DFT results

Compound, Symmetry, Functional, Energy relative to the P42/mnm structure [meV/atom]
MgO, P6_3/mmc, PET-OMAD-S (machine-learned potential), 424.7
zinc-blende BeO, -, Tersoff (force field), -162.8